DFT results

At the DFT-r2SCAN level, MgCa2O3 (P-3m1, no. 164) shows a conduction-band effective mass of 0.69 mₑ.
According to DFT-r2SCAN, AlGa2BN4 (P-42m, no. 111) has a conduction-band effective mass of 0.29 mₑ.
According to DFT-r2SCAN, Zn3Cd3S5Se (P3m1, no. 156) has a conduction-band effective mass of 0.16 mₑ.
At the rev-vdW-DF2 level, PbLi2GeSe4 (I-42m, no. 121) (remark: doubtful) shows a conduction-band effective mass of 0.36 mₑ.
According to rev-vdW-DF2, GeGaAsSe (P3m1, no. 156) (remark: doubtful: the gap is so narrow that the bands may be inverted) has a conduction-band effective mass of 0.21 mₑ.
According to HISS, ZnSrO2 (P3_121, no. 152) has a conduction-band effective mass of 0.40 mₑ.
According to DFT-HSE06, LiCdSeCl (R3m) has a conduction-band effective mass of 0.22 mₑ.
According to MS1, Al8Sb5As3 (R3, no. 146) has a conduction-band effective mass of 0.07 mₑ.
At the vdW-DF3-opt2 level, Pb2HgBr4 (C2/m, no. 12) shows a conduction-band effective mass of 0.21 mₑ.
At the DFT-r2SCAN level, Al4GaN5 (I4/m, no. 87) shows a conduction-band effective mass of 0.47 mₑ.
At the DFT-HSE06 level, In2Cu2S3Te (C2, no. 5) shows a conduction-band effective mass of 0.13 mₑ.
At the MS1 level, Mo2ZrSe8 (P-3m1, no. 164) shows a conduction-band effective mass of 0.70 mₑ.
According to DFT-r2SCAN, CdAuKS2 (P2/c, no. 13) has a conduction-band effective mass of 0.42 mₑ.
According to MS2, PtLa2O2 (I4/mmm, no. 139) (remark: doubtful) has a conduction-band effective mass of 0.38 mₑ.
According to MVS, Li6AsP (P-3m1) (2 + 2 superlattice) has a conduction-band effective mass of 0.30 mₑ.
At the DFT (LDA) level, Ga2CaP2O7 (R32, no. 155) (remark: doubtful) shows a conduction-band effective mass of 2.41 mₑ.
According to DFT-PBEsol, ZrCdRb2O4 (I-4, no. 82) has a conduction-band effective mass of 0.52 mₑ.
According to MVS, Ga2In2S5Se (C2, no. 5) has a conduction-band effective mass of 0.13 mₑ.
At the TPSS level, Ir4As4Te3Se (R3) (remark: doubtful) shows a conduction-band effective mass of 0.38 mₑ.
At the SCAN level, SnGeSSe3 (P3m1, no. 156) (remark: doubtful: the gap is so narrow that the bands may be inverted) shows a conduction-band effective mass of 0.38 mₑ.
According to DFT-r2SCAN, CsCdSbCl6 (P312) (remark: doubtful) has a conduction-band effective mass of 1.34 mₑ.
According to DFT-r2SCAN, ZnCa4Se5 (I-4m2, no. 119) has a conduction-band effective mass of 0.31 mₑ.
According to DFT-PBEsol, RbTlS5 (Cm) has a conduction-band effective mass of 0.98 mₑ.
According to HISS, In3PAsSb (P3m1, no. 156) (remark: doubtful: the gap is so narrow that the bands may be inverted) has a conduction-band effective mass of 0.05 mₑ.
According to DFT-r2SCAN, AlRhZrMg (F-43m, no. 216) has a conduction-band effective mass of 0.83 mₑ.
According to rVV10, Mo3Te5Se (R3, no. 146) (remark: doubtful: the gap is so narrow that the bands may be inverted) has a conduction-band effective mass of 1.70 mₑ.
At the rVV10 level, Mo2S3Te (Pm, no. 6) shows a conduction-band effective mass of 0.72 mₑ.
According to SG4, AlCsTe2 (I4/mcm, no. 140) (remark: doubtful) has a conduction-band effective mass of 0.38 mₑ.
According to TM, Al2In2AsSb3 (P-4m2, no. 115) has a conduction-band effective mass of 0.06 mₑ.
At the DFT-PBEsol level, RbKCdO2 (I4mm) shows a conduction-band effective mass of 0.66 mₑ.
According to MGGAC, AlInSc2N4 (P4mm, no. 99) has a conduction-band effective mass of 0.33 mₑ.
At the N12 level, Rb2KTlBr4 (P2/m) shows a conduction-band effective mass of 0.60 mₑ.